Calculated properties

Compound  System  Method  Remark  Result
SiO₂(101) (α-cristobalite, 4.9 single silanols/nm²)  gain peak (mostly the bend of CH bonded to two C and Ru) in the infrared difference spectrum (after less before, reacting groups only, field normal to the surface, 20 cm-1 line width) of the step O-H* + RuCpEt(CO)2 → O-Ru(C5H5)(CO)2* + C2H6, cell area 1.6 nm²  r²SCAN+rVV10  not checked against measurements; the product may have lower forms  increase in infrared intensity per cell (equivalent single line of the same height) 6.3 km/mol
the aqueous cleavage of the Si-H bond of SiH(SiH3)F-H (a cluster model of silicon) by water  3 further explicit waters, in pure water, associative path  ωB97M-V/SMD//B3LYP-D4  this method missed its lab check; in ωB97M-V/SMD it lies below a neighboring minimum, so is no barrier from that side  G_rel of the 1st TS (Si–O formation with 2-fold H transfer, 25 °C, separated reactants as reference) 65.4 kJ/mol
one Ta atom on free-standing monolayer 1H-MoSe2 with two neighbouring empty Se columns  -  rev-vdW-DF2 on r²SCAN+rVV10 geometries  not checked against measurements; a trap on the path costs more to leave; leaving the opening costs more  barrier to cross the sheet from its landing position 0.39 eV
the reaction CH3CH2I* → CH2CH2I* + H* on Rh(111) precovered with 1.9 (EtCp) per nm²  1.57 nm² cell  RPBE//rev-vdW-DF2  the barrier may be too high, as the path starts above the reactants' lowest state; only an estimate, as no saddle converged; a reactant or product has no intact minimum; further bonds break past the saddle  forward barrier E_a,fwd, referenced to the adsorbed reactant 1.60 eV
the gas-phase ligand exchange Ti(CH3)2Cp2 + BH3 → TiH(CH3)Cp2 + BH2CH3  -  PBE0-D3(BJ)//ωB97X-D3(BJ)  not checked against measurements  activation enthalpy at 298 K relative to the separated reactants on the singlet surface -14.2 kJ/mol
am-HfO₂ with a surface F concentration of 6.7 at./nm²  S atom (bonded to 2 H, and to Hf of the surface) of intact adsorbed H2S, adsorbed at an areal density of 0.84/nm²  r²SCAN ΔSCF on r²SCAN+rVV10 geometries  not checked against measurements; one small patch, and a learned potential made the glass; the surface is metastable, as it has a lower form  S 2p3/2 chemical shift referenced to the sulfur atom bonded to 2 H in the free H₂S molecule 0.24 eV; initial-state contribution to the sulfur 2p3/2 chemical shift from sulfur with 2 bonded hydrogen neighbours in H₂S vapour 1.68 eV; screening contribution to the S 2p3/2 binding energy shift with respect to S bound to 2 H atoms in gaseous H₂S -1.44 eV
4H-SiC  Ga_Si–S_C, 4H polytype, charge 0, spin 1/2, on the hexagonal site of C and the hexagonal site of Si, about C1 symmetry, nucleus: S with 3 Si at 2.16 to 2.19 Å and 1 Ga at 2.28 Å, part of the defect, 2.19 Å from the atom with the most spin  r²SCAN on HSE06 geometries  may not be the lowest state of this charge; the cell is far too small for this state; sensitive to the k-mesh; the isotropic part lacks core polarization  isotropic hyperfine parameter a for ³³S 59.2 MHz; anisotropic ³³S hyperfine parameter b (A∥ = a + 2b) 1.64 MHz
a-In–Ga–Zn–O with cation ratio In:Ga:Zn = 1:4:1  O atom (bonded to 2 Ga and 1 Zn; to 1 In, 2 Ga and 1 Zn without the defect; 3.89 Å from the defect) at an O vacancy holding one H (charge -1; as H on metal; the missing O was bonded to 1 In, 1 Ga and 2 Zn; nearest metals Zn at 1.9 Å, Zn at 2.0 Å, Ga at 2.2 Å, In at 2.2 Å and Ga at 3.4 Å)  LAK on r²SCAN geometries  such values missed their lab check; a learned potential made the glass; metals trap two of the electrons, and in HSE06 such forms are almost never as stable as charge +1; includes a lasting rearrangement of the glass; the sign means little, as η is near 1  oxygen-17 quadrupolar coupling C_Q 3.55 MHz
reaction SiH2I2* → SiHI2* + H* on Si-terminated PtSi(011) (axes b < a < c) precovered with 3.8 CH2CHCH2 per nm²  surface cell area 1.58 nm²  optB88-vdW//rev-vdW-DF2  the same calculation in rev-vdW-DF2 missed its lab check on clean surfaces' barriers; the barrier may be too high, as the path starts above the reactants' lowest state; the layer rearranges into a higher form than its reference, and a lower one may exist  forward barrier E_a,fwd, referenced to the adsorbed reactant 0.98 eV; reverse activation energy relative to the separately adsorbed products 1.78 eV; E_TS − E(gas-phase reactant) 0.29 eV
reaction of [Si(O)(OSiH₃)₃]⁻ with H₂O in water to give [Si(O)(OH)(OSiH₃)₂]⁻ and SiH₃(OH)  pure water as a continuum only, non-dissociated solutes at 1 mol/L  DLPNO-CCSD(T)/CBS//B3LYP-D4 plus ωB97M-V/SMD solvation  checked against only a few measurements  reaction Gibbs energy Δ_rG at 25 °C 9.6 kJ/mol
zircon-type ZrSiO₄  F_O–V_Zr, charge 0, spin 1/2, about C1 symmetry, nucleus: Zr with 8 O at 2.13 to 2.28 Å, 4.16 Å from the atom with the most spin  r²SCAN on HSE06 geometries  this charge is never the stable one  ⁹¹Zr nuclear quadrupole coupling constant (NQCC) -15.8 MHz; site spin magnetisation (Voronoi-cell integration) 0.000 electrons
Cl-covered Si₀.₅Ge₀.₅(100) surface (2×1, 1 Cl on each dimer atom)  etch step (*GeCl)(*Si)2SiCl + Cl2(g) → (*Si)2SiCl2 + *GeCl2 (Cl2 breaking the Si-Ge dimer bond), attack on the 2.47 Å bond of Si, initial distances to Cl, Si, Si and Ge of 2.05, 2.34, 2.36 and 2.47 Å respectively, 1.22 nm² slab cell  HSE06-D3(BJ)//r²SCAN+rVV10  a state is metallic, and so sensitive to the k-mesh; its electronic state is in doubt; its k-points omit Γ, so the gap may be too wide; one random arrangement of the alloy  calculated band gap of the thin slab at the transition state, including surface states 0.00 eV